DFT results

At the r²SCAN level, the (110) facet of InPd2Zr3 [P4/mmm] (8.9 Å thick film) shows a surface formation energy of 1.41 J/m^2.
At the r2SCAN+SOC level, neutral La_Sr in LaSi3Sr [Cmcm] (30-atom host supercell, chemical potentials taken from the elemental phases) (remark: doubtful: it includes the strain energy of another functional's geometry) shows a formation energy of -0.52 eV.
According to LDA, Ge_As in As2In4NP [P-42m] (1-in-8 replacement) has a substitution energy of 1.11 eV.
According to SG4, AuNi3O [Pm-3m] has an electronic DOS in a window of about ±0.4 eV centered on the Fermi energy of 1.397 states/eV per atom.
At the HSE06 level, the (11-20) facet of Au3BaSi [R3m] (16.9 Å thick film) (remark: doubtful: the cells may differ in a second way, such as a distortion that only some of them made, so their differences needn't come from the stated change) shows a WF of 4.19 eV.
At the r²SCAN level, In_Sr (10-fold site) in palmierite-type strontium orthovanadate (16.7% In doping) (remark: doubtful: the moment doesn't fit the electron count, so bands are partly filled on this k-mesh) shows a total spin magnetic moment of the cell of 0.875 Bohr magnetons and a maximum local spin moment of 0.238 Bohr magnetons.
At the PBEsol level, AlMoNi2 [P4/mmm] shows a min. optical phonon freq. at Γ (imag. as negative) of 165.3 cm-1.
At the PET-MAD-S 1.6 (machine-learned potential) level, K2TlAgH4 [Imm2] shows an E_f of -0.11 eV atom⁻¹.